| Compound | Case | Method | Remark | Free energy of reaction ΔG$_r$ (T = 25 °C) [kJ/mol] |
|---|---|---|---|---|
| the aqueous reaction HF + Ti(NH2)3(NHTi(NH2)3) → TiF(NH2)3 + Ti(NH2)4 | undissociated molecules at 1 mol/L in pure water, no explicit solvent | LC-ωPBE-D3(BJ)/SMD//B3LYP-D4 | checked against only a few measurements; the continuum hydrates HF too weakly | -103.6 |
| aqueous reaction HF + Si(OH)2(NHSiH3)(OP(O)(OH)2) → SiH3(NH2) + SiF(OH)2(OP(O)(OH)2) | solutes in molecular (undissociated) form, 1 M in pure water, implicit solvation only | DLPNO-CCSD(T)/CBS//B3LYP-D4 plus ωB97M-V/SMD solvation | checked against only a few measurements; the continuum hydrates HF too weakly | -63.2 |